First-principles data

Q: What does GGA-PBEsol give for ZnGeO3 [R32]?
A: The calculated band-gap energy is 1.58 eV.